First-principles data

r²SCAN run on Ba₂Ga₄Al (P2₁/m) finished: ρλ along the worst axis = 57.8 ×10⁻¹⁶ Ω m²
r²SCAN run on MgNiCu (Imma) finished: ρλ along the worst axis = 10.8 ×10⁻¹⁶ Ω m²
r²SCAN run on CoGe₄ (I4/mmm) finished: ρλ along the worst axis = 15.5 ×10⁻¹⁶ Ω m²
r²SCAN run on Ti₂RhIn (P4/mmm) finished: ρλ along the worst axis = 23.6 ×10⁻¹⁶ Ω m²
r²SCAN run on Sc₂HfTiN₄ (P2/m) finished: ρλ along the worst axis = 11.7 ×10⁻¹⁶ Ω m²
r²SCAN run on Mg₂Ir₃Al₉ (Cmcm) finished: ρλ along the worst axis = 28.2 ×10⁻¹⁶ Ω m²
r²SCAN run on ordered Ta₀.₅Nb₀.₅Mo₇ (Cmmm) finished: ρλ along the worst axis = 8.13 ×10⁻¹⁶ Ω m²
r²SCAN run on Pd₅Cu₅Ag₂ (P1̄) finished: ρλ along the worst axis = 13.2 ×10⁻¹⁶ Ω m²
r²SCAN run on Hf5FeRu4 (P4/mmm) finished: ρλ along the worst axis = 56.0 ×10⁻¹⁶ Ω m²
r²SCAN run on BaAu₂Ge₂ (I4/mmm) finished: ρλ along the worst axis = 25.5 ×10⁻¹⁶ Ω m²
r²SCAN run on MgHf2Ru5B2 (P4/mbm) finished: ρλ along the worst axis = 18.7 ×10⁻¹⁶ Ω m²
r²SCAN run on FeNi2 (Cmcm) finished: ρλ along the worst axis = 10.8 ×10⁻¹⁶ Ω m², spin polarization of the current = 73 %
r2SCAN+rVV10 run on MnSnTe₂ (R3̄m) finished: ρλ along the worst axis = 373 ×10⁻¹⁶ Ω m²
r²SCAN run on Hf5ZrFe4 (P4/mmm) finished: ρλ along the worst axis = 92.5 ×10⁻¹⁶ Ω m²
r2SCAN+rVV10 run on Ba2CaLaSe4 (P2/m) finished: ρλ along the worst axis = 38.7 ×10⁻¹⁶ Ω m²
r²SCAN run on Y₄Rh₃Pd (P4/mmm) finished: ρλ along the worst axis = 15.7 ×10⁻¹⁶ Ω m²